Rh4PtAl5 [P4/mmm] by DFT-r2SCAN -> mean atomic volume 13 Å³/atom
LaPt3Sn [P4mm], neutral Pt vacancy (10-fold site), 30-atom cell, from the pure elements by mBEEF (remark: doubtful: it includes the strain energy of another functional's geometry) -> formation energy 1.7 eV
Ni5In3Sn2(0 1 0) slab [Cmcm], d_slab = 12.7 Å by DFT-r2SCAN (remark: doubtful) -> electronic DOS in a window of about ±0.2 eV centered on the Fermi energy 0.498 states/eV per atom
Mg2Cd4S3Se3 [P3m1], point defect I_Se (next to 4 Cd), substituted fraction x = 1/12 by DFT-HSE06 -> calculated largest spacing between adjacent energy levels near the Fermi level 1.714 eV, calculated occupied-unoccupied gap 0.000 eV
Ti3Ir2Pd [P4/mmm] by DFT-PBEsol -> formation energy per atom -0.8 eV atom⁻¹
La2ZnCrO6(11-20) slab [R-3], d_slab = 8.3 Å by DFT-PBEsol -> highest spin moment of any atom 1.978 Bohr magnetons
Mg4Ag3Sn(11-20) slab [R-3m], d_slab = 9.5 Å by DFT-HSE06 (remark: doubtful: it includes the strain energy of another functional's geometry) -> surface energy per unit area 0.7 J m⁻²
Ba2FeBiO6 [I4/mmm], neutral point defect V_O, periodic cell with 30 atoms by DFT-PBEsol (remark: not the ground state) -> electronic DOS in a window of about ±0.4 eV centered on the Fermi energy 0.349 states/eV per atom, spin polarization around the Fermi energy -78.18 %, total magnetization of the cell 9.007 Bohr magnetons, highest spin moment of any atom 2.842 Bohr magnetons
RhNiZn2(1 1 0) slab [Fm-3m], d_slab = 8.2 Å by DFT-PBEsol -> calculated bandgap 0.0 eV
Ti3WGe4Si4 [P2], point defect Ta_Ti (next to 6 Ge, 4 Si, 2 Ti and 2 W), substituted fraction x = 1/6 by DFT-HSE06 -> electronic DOS in a window of about ±0.4 eV centered on the Fermi energy 0.311 states/eV per atom
Ru5Pt2(0 1 0) slab [Immm], d_slab = 7.6 Å by DFT-r2SCAN -> vacuum work function 5.1 eV
Zr2PdNi2, (100) film, thickness: approx. 10 Å, indexing: ordered cell, substitution: Au for outermost Ni by BEEF-vdW -> electronic DOS in a window of about ±0.2 eV centered on the Fermi energy 0.786 states/eV per atom
Ru3Co3Ni2Al4 [P2/m], Pd substituting for Co (8-fold site), 16.7% Pd by DFT-PBEsol -> a-axis length 6.406 Å, unit-cell edge length b 2.919 Å, c 8.143 Å, ⟨d_NN⟩ (dopant site, 8-fold coordination) 2.521 Å, change in cell volume per atom 1.710 %
ZrCuGe(0 0 1) slab [Pnma], d_slab = 11.0 Å by HISS -> electronic DOS in a window of about ±0.2 eV centered on the Fermi energy 0.385 states/eV per atom
V3CrSnTe8 [R3m], neutral point defect v_Te (next to 1 Cr, 1 Sn and 2 V), periodic cell with 26 atoms by r2SCAN+rVV10 -> electronic DOS in a window of about ±0.4 eV centered on the Fermi energy 0.318 states/eV per atom, spin polarization around the Fermi energy 76.04 %, total magnetization of the cell 17.9 Bohr magnetons, highest spin moment of any atom 3.455 Bohr magnetons
L21 MgNi2Sb by DFT (LDA) -> electronic DOS in a window of about ±0.4 eV centered on the Fermi energy 0.457 states/eV per atom